DFT results

Formula  Case  Method  Remark  Result
adsorbate-free AlN(10-10)  ordered monolayer of the phosphonic acid C11H25O4P (R-PO(OH)2 → RPO3H* + H*, R = 11-hydroxyundecyl, H* on a surface anion), 4.32 molecules/nm², 2 per cell  BEEF-vdW on rev-vdW-DF2 geometries  not checked against measurements; protons moved, so the layer isn't quite the equation's product; the molecules pull a cation off the surface, and may etch it  SAM formation energy per molecule vs the unfunctionalized surface and gas-phase precursor (negative if exothermic) -6.01 eV
clean Ir(111) single-crystal surface  ordered monolayer of the carboxylic acid C12H22O2 (R-COOH → RCOO* + ½ H2, R = undec-10-enyl), 4.49 molecules/nm², 2 per cell  r²SCAN+rVV10 on rev-vdW-DF2 geometries  not checked against measurements; a thicker slab probably binds a little more strongly  SAM formation energy per molecule vs the unfunctionalized surface and gas-phase precursor (negative if exothermic) -1.79 eV
bare monoclinic ZrO2(001) substrate  ordered monolayer of the thiol C8H18S (R-SH → RS* + H*, R = octyl, H* on a surface anion), 2.48 molecules/nm², 2 per cell  optB88-vdW on rev-vdW-DF2 geometries  not checked against measurements; the surface may rebuild to a lower form; includes a rearrangement of the surface  SAM formation energy per molecule vs the unfunctionalized surface and gas-phase precursor (negative if exothermic) -2.26 eV
bare Ta(110)  ordered monolayer of the carboxylic acid C5H10O2 (R-COOH → RCOO* + ½ H2, R = butyl), 3.72 molecules per nm², 2 per cell  BEEF-vdW on rev-vdW-DF2 geometries  not checked against measurements; a carboxylate has bent over, and binds through its carbon too  SAM formation energy per molecule vs the unfunctionalized surface and gas-phase precursor (negative if exothermic) -3.17 eV
clean Au(111) single-crystal surface  ordered monolayer of the carboxylic acid C8H8O2 (R-COOH → RCOO* + ½ H2, R = benzyl), 3.43 molecules/nm², 1 per cell  rev-vdW-DF2  not checked against measurements; without the herringbone reconstruction  SAM formation energy per molecule vs the unfunctionalized surface and gas-phase precursor (negative if exothermic) -0.25 eV; areal reaction energy ΔE/A (uncoated surface and gas as reference, ΔE < 0 favorable) -0.9 eV/nm²; work function of the unfunctionalized surface 5.46 eV
clean Rh(111) single-crystal surface  ordered monolayer of the carboxylic acid C12H25NO2 (R-COOH → RCOO* + ½ H2, R = 11-aminoundecyl), 4.02 molecules/nm², 1 per cell  rev-vdW-DF2  not checked against measurements  SAM formation energy per molecule vs the unfunctionalized surface and gas-phase precursor (negative if exothermic) -1.81 eV; areal reaction energy ΔE/A (uncoated surface and gas as reference, ΔE < 0 favorable) -7.3 eV/nm²; work function of the unfunctionalized surface 5.47 eV
bare CoSi2(111), ending in a Si-Co-Si trilayer  ordered monolayer of the thiol C10H5F17S (R-SH → RS* + ½ H2, R = 1H,1H,2H,2H-perfluorodecyl), 3.28 molecules/nm², 2 per cell  optB88-vdW on rev-vdW-DF2 geometries  not checked against measurements  SAM formation energy per molecule vs the unfunctionalized surface and gas-phase precursor (negative if exothermic) -2.37 eV
Si(111), with one OH on each top Si atom  ordered monolayer of the silanetriol C8H20O3Si (O-H* + R-Si(OH)3 → O-Si(OH)2R* + H2O, R = octyl), 3.13 molecules/nm², 2 per cell  r²SCAN+rVV10 on rev-vdW-DF2 geometries  not checked against measurements; the silanes aren't cross-linked  SAM formation energy per molecule vs the unfunctionalized surface and gas-phase precursor (negative if exothermic) -1.62 eV
OH-saturated 4H-SiC(0001), each outermost Si carrying one OH  ordered monolayer of the silanetriol C11H24O3Si (O-H* + R-Si(OH)3 → O-Si(OH)2R* + H2O, R = undec-10-enyl), 4.88 molecules/nm², 2 per cell  optB88-vdW on rev-vdW-DF2 geometries  not checked against measurements; on the hexagonally stacked one of this polytype's two terraces; the silanes aren't cross-linked  SAM formation energy per molecule vs the unfunctionalized surface and gas-phase precursor (negative if exothermic) -1.10 eV
bare tetragonal SrTiO3(001), SrO-ended  ordered monolayer of the sulfonic acid C8H18O3S (R-SO3H → RSO3* + H*, R = octyl, H* on a surface anion), 4.95 molecules per nm², 3 per cell  BEEF-vdW on rev-vdW-DF2 geometries  not checked against measurements  SAM formation energy per molecule vs the unfunctionalized surface and gas-phase precursor (negative if exothermic) -2.66 eV
clean Ni(111) single-crystal surface  ordered monolayer of the amine C6H7N (R-NH2 → RNH2*, R = phenyl), 3.21 molecules/nm², 1 per cell  optB88-vdW on rev-vdW-DF2 geometries  not checked against measurements  SAM formation energy per molecule vs the unfunctionalized surface and gas-phase precursor (negative if exothermic) -1.29 eV
adsorbate-free GaN(10-10)  ordered monolayer of the amine C10H6F17N (R-NH2 → RNH2*, R = 1H,1H,2H,2H-perfluorodecyl), 2.03 molecules/nm², 1 per cell  rev-vdW-DF2  not checked against measurements; protons moved, so the layer isn't quite the equation's product  SAM formation energy per molecule vs the unfunctionalized surface and gas-phase precursor (negative if exothermic) -2.81 eV; areal reaction energy ΔE/A (uncoated surface and gas as reference, ΔE < 0 favorable) -5.7 eV/nm²
bare θ-TaN(0001), ending in Ta  ordered monolayer of the amine C6H7N (R-NH2 → RNH2*, R = phenyl), 4.48 molecules/nm², 2 per cell  rev-vdW-DF2  not checked against measurements; the uncoated surface has a lower, rebuilt form; a ring has leant over, and binds through its carbons  SAM formation energy per molecule vs the unfunctionalized surface and gas-phase precursor (negative if exothermic) -2.25 eV; areal reaction energy ΔE/A (uncoated surface and gas as reference, ΔE < 0 favorable) -10.1 eV/nm²
bare Ti(0001)  ordered monolayer of the thiol C6H6S (R-SH → RS* + ½ H2, R = phenyl), 3.85 molecules per nm², 2 per cell  BEEF-vdW on rev-vdW-DF2 geometries  not checked against measurements; r2SCAN+rVV10's magnetism here may be an artefact; a ring has leant over, and binds through its carbons; a packing with broken molecules is lower, so the layer may not last; without spin, though the layer may be magnetic  SAM formation energy per molecule vs the unfunctionalized surface and gas-phase precursor (negative if exothermic) -3.31 eV
clean Ag(111) single-crystal surface  ordered monolayer of the carboxylic acid C11H5F17O2 (R-COOH → RCOO* + ½ H2, R = 1H,1H,2H,2H-perfluorodecyl), 2.78 molecules/nm², 1 per cell  rev-vdW-DF2  not checked against measurements  SAM formation energy per molecule vs the unfunctionalized surface and gas-phase precursor (negative if exothermic) -0.87 eV; areal reaction energy ΔE/A (uncoated surface and gas as reference, ΔE < 0 favorable) -2.4 eV/nm²; work function of the unfunctionalized surface 4.77 eV
bare rutile TiO2(110)  ordered monolayer of the phosphonic acid C11H23O3P (R-PO(OH)2 → RPO3H* + H*, R = undec-10-enyl, H* on a surface anion), 3.49 molecules per nm², 2 per cell  r²SCAN+rVV10 on rev-vdW-DF2 geometries  not checked against measurements; sensitive to the slab's thickness; protons moved, so the layer isn't quite the equation's product  SAM formation energy per molecule vs the unfunctionalized surface and gas-phase precursor (negative if exothermic) -3.41 eV
bare Cu(111)  ordered monolayer of the alcohol C10H5F17O (R-OH → RO* + ½ H2, R = 1H,1H,2H,2H-perfluorodecyl), 3.64 molecules per nm², 2 per cell  r²SCAN+rVV10 on rev-vdW-DF2 geometries  not checked against measurements  SAM formation energy per molecule vs the unfunctionalized surface and gas-phase precursor (negative if exothermic) -1.25 eV; work function of the unfunctionalized surface 4.93 eV
bare hex-La2O3(0001)  ordered monolayer of the sulfonic acid C6H6O3S (R-SO3H → RSO3* + H*, R = phenyl, H* on a surface anion), 2.99 molecules/nm², 2 per cell  r²SCAN+rVV10 on rev-vdW-DF2 geometries  not checked against measurements; includes a rearrangement of the surface  SAM formation energy per molecule vs the unfunctionalized surface and gas-phase precursor (negative if exothermic) -3.10 eV
clean Al(111) single-crystal surface  ordered monolayer of the alcohol C4H10O (R-OH → RO* + ½ H2, R = butyl), 4.15 molecules/nm², 2 per cell  r²SCAN+rVV10 on rev-vdW-DF2 geometries  not checked against measurements; a thicker slab binds a little more weakly  SAM formation energy per molecule vs the unfunctionalized surface and gas-phase precursor (negative if exothermic) -1.31 eV
bare Pt(111)  ordered monolayer of the thiol C12H23F3S (R-SH → RS* + ½ H2, R = 12,12,12-trifluorododecyl), 4.28 molecules per nm², 2 per cell  optB88-vdW on rev-vdW-DF2 geometries  not checked against measurements  SAM formation energy per molecule vs the unfunctionalized surface and gas-phase precursor (negative if exothermic) -2.87 eV
clean Ru(0001) single-crystal surface  ordered monolayer of the phosphonic acid C6H2F5O3P (R-PO(OH)2 → RPO3H* + ½ H2, R = pentafluorophenyl), 2.65 molecules/nm², 1 per cell  BEEF-vdW on rev-vdW-DF2 geometries  not checked against measurements  SAM formation energy per molecule vs the unfunctionalized surface and gas-phase precursor (negative if exothermic) -1.74 eV; work function of the unfunctionalized surface 5.24 eV
clean W(110) single-crystal surface  ordered monolayer of the thiol C11H25NS (R-SH → RS* + ½ H2, R = 11-aminoundecyl), 4.72 molecules/nm², 1 per cell  rev-vdW-DF2  not checked against measurements  SAM formation energy per molecule vs the unfunctionalized surface and gas-phase precursor (negative if exothermic) -3.31 eV; areal reaction energy ΔE/A (uncoated surface and gas as reference, ΔE < 0 favorable) -15.6 eV/nm²; work function of the unfunctionalized surface 5.07 eV
bare β-Mo2N(001)  ordered monolayer of the amine C18H39N (R-NH2 → RNH2*, R = octadecyl), 3.69 molecules per nm², 2 per cell  optB88-vdW on rev-vdW-DF2 geometries  not checked against measurements; r2SCAN+rVV10's magnetism here may be an artefact; the uncoated surface has a lower, rebuilt form  SAM formation energy per molecule vs the unfunctionalized surface and gas-phase precursor (negative if exothermic) -3.26 eV
bare rutile SnO2(110)  ordered monolayer of the carboxylic acid C5H10O2 (R-COOH → RCOO* + H*, R = butyl, H* on a surface anion), 3.11 molecules per nm², 2 per cell  rev-vdW-DF2  not checked against measurements; sensitive to the slab's thickness  SAM formation energy per molecule vs the unfunctionalized surface and gas-phase precursor (negative if exothermic) -2.63 eV; areal reaction energy ΔE/A (uncoated surface and gas as reference, ΔE < 0 favorable) -8.2 eV/nm²
H-terminated Ge(111) (one H per surface Ge atom)  ordered monolayer of the alkyne C6H10 (Ge-H* + R-C≡CH → Ge-CH=CHR*, R = butyl), 4.81 molecules/nm², 2 per cell  r²SCAN+rVV10 on rev-vdW-DF2 geometries  not checked against measurements  SAM formation energy per molecule vs the unfunctionalized surface and gas-phase precursor (negative if exothermic) -2.33 eV
adsorbate-free MgO(100)  ordered monolayer of the thiol C4H10S (R-SH → RS* + H*, R = butyl, H* on a surface anion), 4.55 molecules/nm², 2 per cell  r²SCAN+rVV10 on rev-vdW-DF2 geometries  not checked against measurements; protons moved, so the layer isn't quite the equation's product  SAM formation energy per molecule vs the unfunctionalized surface and gas-phase precursor (negative if exothermic) -0.91 eV
bare RuAl(110)  ordered monolayer of the alcohol C8H18O (R-OH → RO* + ½ H2, R = octyl), 3.99 molecules per nm², 1 per cell  optB88-vdW on rev-vdW-DF2 geometries  not checked against measurements; r2SCAN+rVV10's magnetism here may be an artefact  SAM formation energy per molecule vs the unfunctionalized surface and gas-phase precursor (negative if exothermic) -1.98 eV
clean Mo(110) single-crystal surface  ordered monolayer of the carboxylic acid C12H25NO2 (R-COOH → RCOO* + ½ H2, R = 11-aminoundecyl), 3.58 molecules/nm², 1 per cell  optB88-vdW on rev-vdW-DF2 geometries  not checked against measurements; a carboxylate has bent over, and binds through its carbon too  SAM formation energy per molecule vs the unfunctionalized surface and gas-phase precursor (negative if exothermic) -3.74 eV
bare WC(0001), ending in W  ordered monolayer of the carboxylic acid C11H5F17O2 (R-COOH → RCOO* + ½ H2, R = 1H,1H,2H,2H-perfluorodecyl), 2.28 molecules/nm², 1 per cell  optB88-vdW on rev-vdW-DF2 geometries  not checked against measurements; a carboxylate has bent over, and binds through its carbon too  SAM formation energy per molecule vs the unfunctionalized surface and gas-phase precursor (negative if exothermic) -2.83 eV
clean Co(0001) single-crystal surface  ordered monolayer of the phosphonic acid C18H39O3P (R-PO(OH)2 → RPO3H* + ½ H2, R = octadecyl), 3.81 molecules/nm², 1 per cell  r²SCAN+rVV10 on rev-vdW-DF2 geometries  not checked against measurements  SAM formation energy per molecule vs the unfunctionalized surface and gas-phase precursor (negative if exothermic) -3.31 eV; work function of the unfunctionalized surface 5.12 eV
adsorbate-free TiN(100)  ordered monolayer of the alkyne C8H6 (R-C≡CH → RCC* + ½ H2, R = phenyl), 4.48 molecules/nm², 2 per cell  rev-vdW-DF2  not checked against measurements  SAM formation energy per molecule vs the unfunctionalized surface and gas-phase precursor (negative if exothermic) -0.66 eV; areal reaction energy ΔE/A (uncoated surface and gas as reference, ΔE < 0 favorable) -2.9 eV/nm²; work function of the unfunctionalized surface 3.18 eV
bare β-Ga2O3(010)  ordered monolayer of the carboxylic acid C7H6O2 (R-COOH → RCOO* + H*, R = phenyl, H* on a surface anion), 2.91 molecules per nm², 2 per cell  optB88-vdW on rev-vdW-DF2 geometries  not checked against measurements; the uncoated surface has a lower, rebuilt form  SAM formation energy per molecule vs the unfunctionalized surface and gas-phase precursor (negative if exothermic) -3.04 eV